Simulation summary

Ag<sub>2</sub>Nb<sub>8</sub>O<sub>21</sub> [C2/m] was studied in SevenNet-l3i5 (machine-learned potential), where its cell volume per atom equals 11.9 Å^3/atom.